Formula	Space group	Case	Theory	Remark	Result
CuAlSSe	#24	-	r2SCAN+D3(BJ)-ATM+SOC	-	theoretical minimum direct band gap 1.814 eV
B3PAsSb	#156	under 4 GPa pressure	DFT-r2SCAN	-	volume strain ε_V -2.808 %
SrPdH6	R-3m	-2.25% uniaxial strain along [0001], other dimensions held	revPBE0	-	theoretical minimum direct band gap 4.162 eV
Ag2ZnSiTe4	I-42m	-	PET-OMat-S (machine-learned potential)	-	C44 21.64 GPa; highest phonon frequency at q = 0 for the cell used in the calculation 325.7 1/cm; ν (Hill average) 0.326; longitudinal sound velocity v_l (polycrystalline) 3.318 km/s; transverse sound velocity v_t of the polycrystalline aggregate 1.688 km/s; Θ_D (elastic) 179.5 K
Cu7Si	#225	-	PBEsol+D3(BJ)	-	electronic DOS in a window of about ±0.2 eV centered on the Fermi energy 0.275 states/eV per atom
HfSeH2	#160	-	DFT-PBEsol	doubtful	hole conductivity effective mass (directional harmonic mean) 0.062 m₀
InGa2N3	#44	(100) biaxial strain, ε = +1%	DFT-HSE06	-	theoretical E_g 1.8 eV
Ga2AlAs3	P3m1	on the lattice of Ga2AlP3	r2SCAN0	-	theoretical E_g 2.7 eV
MnSi4	#229	in the unit cell of MnGe4	PBEsol+DMFT	-	highest long-lived on-site d-electron moment in the paramagnetic (PM) phase 1.502 μB; largest instantaneous d-electron local moment 2.320 μB; mass enhancement m*/m 2.926
Ba2ZrMnO6	Fm-3m	-	DFT-r2SCAN	not the ground state; doubtful	average electron effective mass 0.50 m₀
Y2PtZn	#38	-	DFT-PBEsol	without LO-TO splitting	maximum zone-center phonon frequency (no LO-TO splitting) 192 1/cm
Hg3Se2S	#8	-	DFT-HSE06	-	mean atomic volume 28 A^3/atom